Simulation summary

With DFT (LDA), we obtain for wurtzite AlN alloyed with Mg and Si at 16.7% and 16.7% of the cation sites, respectively ((0001)-oriented film at +2% biaxial strain, single Al₃₂Mg₈Si₈N₄₈ special quasirandom structure) (remark: the same calculation in r2SCAN+rVV10 missed its lab check) a thickness coupling coefficient kt² of 14.0 %.
With r2SCAN+rVV10, we obtain for wz-AlN with In on 16.7% of all cation sites, added plane by plane to adjacent (0001) layers (fully relaxed Al₄₀In₈N₄₈ supercell) (remark: this method missed its lab check) a thickness coupling coefficient kt² of 5.1 %.
Calculations on wurtzite GaN alloyed with Li and Nb at 4.17% and 4.17% of the cation sites, respectively (σ = 0, single SQS configuration, Ga₄₄Li₂Nb₂N₄₈) with r2SCAN+rVV10 (remark: not checked against measurements) yield a thickness coupling coefficient kt² of 2.0 %.
Calculations on Ti-doped wurtzite GaN with Ti on 18.8% of cation sites and charge-compensating vacancies on 6.25% of cation sites (σ = 0, single SQS configuration, Ga₃₆Ti₉N₄₈) with DFT (LDA) (remark: not checked against measurements) yield a thickness coupling coefficient kt² of 3.5 %.
Calculations on wurtzite AlN alloyed with Mg and Zr at 12.5% and 12.5% of the cation sites, respectively (σ = 0, single SQS configuration, Al₃₆Mg₆Zr₆N₄₈) with DFT-HSE06 (remark: the same calculation in r2SCAN+rVV10 missed its lab check) yield a thickness coupling coefficient kt² of 18.1 %.
Calculations on hexagonal wurtzite AlN with a cation-site Ca fraction of 8.33% and an anion-site O fraction of 8.33% (σ = 0, single SQS configuration, Al₄₄Ca₄N₄₄O₄) with DFT-r2SCAN (remark: the same calculation in r2SCAN+rVV10 missed its lab check) yield a thickness coupling coefficient kt² of 8.6 %.
Calculations on wurtzite ZnO containing 8.33 at.% magnesium relative to total cations (σ = 0, single SQS configuration, Zn₄₄Mg₄O₄₈) with DFT (LDA) (remark: not checked against measurements) yield a thickness coupling coefficient kt² of 8.4 %.
With DFT-r2SCAN, we obtain for wurtzite Al₀.₆₇Sc₀.₃₃N alloyed with Mg and Hf at 8.33% and 8.33% of the cation sites, respectively (σ = 0, single SQS configuration, Al₂₄Sc₁₆Hf₄Mg₄N₄₈) (remark: the same calculation in r2SCAN+rVV10 missed its lab check) a thickness coupling coefficient kt² of 33.6 %.
With DFT-PBEsol, we obtain for wurtzite Al₀.₆₇Sc₀.₃₃N alloyed with Mg and Ti at 2.08% and 2.08% of the cation sites, respectively (σ = 0, single SQS configuration, Al₃₀Sc₁₆TiMgN₄₈) (remark: the same calculation in r2SCAN+rVV10 missed its lab check) a thickness coupling coefficient kt² of 26.6 %.
With r2SCAN+rVV10, we obtain for wurtzite Al₀.₇₅Sc₀.₂₅N with 8.33% of the anions replaced by As (σ = 0, single SQS configuration, Al₃₆Sc₁₂N₄₄As₄) (remark: this method missed its lab check) a thickness coupling coefficient kt² of 13.3 %.
Calculations on wurtzite AlN with Mg on 25% of the cation sites and Hf on 25% of the cation sites, with the dopants confined to every second basal plane (stress-free, Al24Mg12Hf12N48 cell) with r2SCAN+rVV10 (remark: this method missed its lab check) yield a thickness coupling coefficient kt² of 17.5 %.
Calculations on wurtzite GaN containing 8.33 at.% scandium relative to total cations ((0001)-oriented film at +3% biaxial strain, single Ga₄₄Sc₄N₄₈ special quasirandom structure) with DFT (LDA) (remark: not checked against measurements) yield a thickness coupling coefficient kt² of 7.1 %.
With DFT-PBEsol, we obtain for wurtzite Al₀.₇₅Sc₀.₂₅N containing 16.7 at.% yttrium relative to total cations ((0001)-oriented film at +3% biaxial strain, single Al₂₈Sc₁₂Y₈N₄₈ special quasirandom structure) (remark: the same calculation in r2SCAN+rVV10 missed its lab check) a thickness coupling coefficient kt² of 41.2 %.
Calculations on wurtzite AlN alloyed with In and La at 12.5% and 12.5% of the cation sites, respectively (σ = 0, single SQS configuration, Al₃₆In₆La₆N₄₈) with DFT-r2SCAN (remark: the same calculation in r2SCAN+rVV10 missed its lab check) yield a thickness coupling coefficient kt² of 6.2 %.
Calculations on wurtzite GaN containing 16.7 at.% yttrium relative to total cations ((0001)-oriented film at +1% biaxial strain, single Ga₄₀Y₈N₄₈ special quasirandom structure) with DFT-r2SCAN (remark: not checked against measurements) yield a thickness coupling coefficient kt² of 6.8 %.
With DFT-r2SCAN, we obtain for wurtzite GaN alloyed with Be and Si at 25% and 25% of the cation sites, respectively (σ = 0, single SQS configuration, Ga₂₄Be₁₂Si₁₂N₄₈) (remark: not checked against measurements) a thickness coupling coefficient kt² of 0.5 %.